compound & case & method & oxygen-hydrogen distance in the transition-state geometry, for the bond that forms [Å] & lower bound on the imaginary frequency of the first-order saddle point [1/cm] \\
\hline
α-cristobalite SiO2(101) with 4.9 single Si-OH groups per nm² & etch step H(g) → H (on its neighbour O), with none of the surface's bonds parted, though O-Si is stretched to 2.3 Å (the first reaction of H• near the Si-O back bond of (*O)2(*S)SiF; S in place of one of the site's O neighbours), 1.63 nm² surface cell & r²SCAN+rVV10 & 1.20 & 1251 \\